Simulation summary

When tetragonal BaZrAg2Sb4 (P4mm) is calculated with PET-OMAD-S (machine-learned potential), the K0 is 59 GPa.